Calculated properties

- ZnAgGd<sub>2</sub> in No. 123, (110)-oriented surface, 5.1 Å thick layer: HISS calculated bandgap 0.0 eV